Computed values

| Compound | Case | Method | Remark | Result |
|---|---|---|---|---|
| C-doped AlP (F-43m, 3.8×10²⁰ cm⁻³, 1.56% of P sites substituted) | periodic neutral impurities, r2SCAN lattice of the undoped host, spin-orbit coupling neglected | TASK on r2SCAN geometries | not checked against measurements | calculated band gap of the undoped host 2.492 eV |
| 4H-SiC (P63mc) with Be on 6.25% of the C sites (3.0×10²¹ cm⁻³) | periodic array of neutral dopants, site beside 4 Si (quasi-cubic), at the undoped r2SCAN lattice, site symmetry 3m, no spin-orbit coupling | HSE06 on r2SCAN geometries | not checked against measurements | calculated band gap of the undoped host 3.137 eV |
| 4H-SiC (P63mc) at a substitutional Tl doping level of 7.6×10²⁰/cm³ (1.56% of C lattice sites) | dopants: neutral and periodic, site: hexagonal, neighbors: 4 Si, lattice: undoped r2SCAN, site symmetry: 3m, SOC: off | LAK on r2SCAN geometries | not checked against measurements | calculated band gap of the undoped host 3.008 eV |
| GaAlAs2 (space group P-4m2) with 6.25% of the As atoms replaced by O (1.4×10²¹ cm⁻³) | ordered alloy, periodic array of neutral dopants, at the undoped r2SCAN lattice, site symmetry mm2, no spin-orbit coupling | TASK on r2SCAN geometries | not checked against measurements | calculated band gap of the undoped host 1.993 eV |
| Te-substituted SnO2 (P42/mnm, Sn-site dopant fraction x = 4.17%, N_Te = 1.1×10²¹ cm⁻³) | periodic neutral impurities, r2SCAN lattice of the undoped host, spin-orbit coupling neglected | HSE06 on r2SCAN geometries | not checked against measurements | calculated band gap of the undoped host 2.828 eV; calculated gap between the doped cell's filled and empty bands (at the sampled k-points) 1.591 eV |
| 3C-SiC (F-43m) with Be on 3.12% of the Si sites (1.5×10²¹ cm⁻³) | periodic array of neutral dopants, at the undoped r2SCAN lattice, site symmetry 3m, no spin-orbit coupling | TASK on r2SCAN geometries | not checked against measurements | calculated band gap of the undoped host 1.990 eV |
| Zn2SnO4 (P4122) with 12.5% of the Sn sites occupied by Mo (1.5×10²¹ cm⁻³) | periodic neutral impurities, r2SCAN lattice of the undoped host, spin-orbit coupling neglected | HSE06 on r2SCAN geometries | not checked against measurements | calculated band gap of the undoped host 3.226 eV |
| R3m-structured InGaZnO4 with 4.9×10²⁰ F atoms per cubic centimeter in place of 1% of its O atoms | Ga and Zn on distinct layers, neutral supercell dopants, site coordinated by 1 Ga + 3 Zn, host r2SCAN lattice constants, 3m site symmetry, SOC neglected | LAK on r2SCAN geometries | not checked against measurements | calculated band gap of the undoped host 1.980 eV |
| antimony-doped TiO2 in the anatase (I41/amd) structure (Sb on 3.12% of Ti sites, 9.1×10²⁰ Sb atoms per cm³) | periodic neutral impurities, r2SCAN lattice of the undoped host, spin-orbit coupling neglected | TASK on r2SCAN geometries | not checked against measurements | calculated band gap of the undoped host 2.990 eV |
| bulk Ge (Fd-3m) containing Cd_Ge defects at a site fraction of 1.56% (6.8×10²⁰ cm⁻³) | neutral dopants in a periodic supercell, undoped r2SCAN lattice parameters, without SOC, CBM taken at L | HSE06 on r2SCAN geometries | not checked against measurements; the band edge that is followed isn't the host's outermost in this method | calculated band gap of the undoped host 0.734 eV |
| Si3Ge:Sn (P-4m2, [Sn] = 3.8×10²⁰ cm⁻³, 1.04% of Si sites) | ordered (non-random) alloy, ordered array of neutral dopants, site adjacent to 2 Si and 2 Ge atoms, undoped-host r2SCAN cell, site point group C2v, SOC off | HSE06 on r2SCAN geometries | not checked against measurements | calculated band gap of the undoped host 0.905 eV |
| MoS2 (2H polytype, P63/mmc) containing 3.7×10²⁰ Sb atoms per cm³ on 1% of its S lattice sites | layered bulk, periodic dopants (q = 0), undoped r2SCAN+rVV10 cell, w/o SOC | TASK on r2SCAN+rVV10 geometries | not checked against measurements; the band edge that is followed isn't the host's outermost in this method | calculated band gap of the undoped host 1.226 eV |